Computed values

Within HSE06 ΔSCF on r2SCAN geometries, a substitutional Sn impurity at the Hf site paired with Li at an interstitial site in monoclinic hafnium dioxide [P2₁/c] (charge +1, atom: Li with 5 O at 1.83 to 2.22 Å, 1 Sn at 2.41 Å and 1 Hf at 2.62 Å, part of the defect) (remark: such values missed their lab check, which had only other elements) is found to have a Li 1s XPS chemical shift vs. Li on the Hf site (q = -3) of 1.16 eV.
A substitutional Al impurity at the Si site paired with Li at an interstitial site in α-quartz silicon dioxide (charge 0, atom: Li with 4 O at 1.91 to 2.00 Å, 1 Al at 2.60 Å and 1 Si at 2.61 Å, part of the defect) was studied in r2SCAN ΔSCF (remark: such values missed their lab check, which had only other elements), where its Li 1s BE shift referenced to the Li_i defect with charge +1 equals -1.49 eV, its initial-state term of ΔE_B(Li 1s) (reference: interstitial Li, defect charge +1) equals -1.45 eV and its final-state component of the Li 1s CLS (vs. Li_i with q = +1) equals -0.04 eV.